VGaO3 in P63/mmc, (10-10) surface, 5.5 Å film by PBEsol+DMFT => maximum PM-phase persistent d-shell moment 1.927 μ_B, largest unscreened (instantaneous) d-shell local moment 2.118 μ_B
ScTiCu4Al2 in I4_1/amd by PBEsol+DMFT => maximum PM-phase persistent d-shell moment 0.124 μ_B, largest unscreened (instantaneous) d-shell local moment 1.648 μ_B, quasi-particle mass in units of the bare band mass 1.064